Pu$_{5}$Si$_{3}$ (I4/mcm)
functional: GGA-PBEsol
net magnetic moment μ: 3.44 Bohr magnetons per atom

KRbCs$_{4}$P$_{2}$ (P$\bar{6}$2m)
functional: r²SCAN
ΔE$_{f}$: -0.31 eV/atom